Computed values

crystal & symmetry & case & theory & remark & result & experiment \\
\hline
MgAl$_{2}$ & #69 & - & r2SCAN & - & calculated band gap 0.0 eV & - \\
InBiSTe$_{2}$ & - & isolated sheet & PBE & doubtful: it includes the strain energy of another functional's geometry & energy of formation -0.2 eV per atom & - \\
Ga$_{2}$PAs & #156 & ordered P3m1 structure with 33% unlike-atom pairs & HSE06@PBE & - & calculated band gap 1.8 eV & GaP0.5As0.5 (alloy, F-43m): band gap 2.05 eV \\
ZnO & P42/mnm & - & PW91 & - & calculated band gap 0.8 eV & ZnO (wurtzite, P63mc): band gap 3.37 eV \\